compound & system & theory & remark & ⁶⁷Zn quadrupolar coupling constant C_Q [MHz] \\
\hline
amorphous InGaZnO₄ & Zn atom (bonded to 4 O; 2.77 Å from the defect) at an O vacancy (charge +2; the missing O was bonded to 1 Ga and 2 Zn; nearest metals Zn at 1.9 Å, Ga at 2.1 Å, Zn at 2.6 Å, Zn at 2.8 Å and Zn at 3.3 Å) & HSE06 on r²SCAN geometries & such values missed their lab check; a learned potential made the glass & 11.3 \\